DFT results

| compound | space group | method | remark | formation energy [eV/atom] |
|---|---|---|---|---|
| cubic LiZrRhPb | F4̄3m | DFT-LDA | doubtful: it includes the strain energy of another functional's geometry | -0.6 |
| RhSb3Se8 | R-3m | HSE06+D3(BJ) | doubtful: it includes the strain energy of another functional's geometry | -0.3 |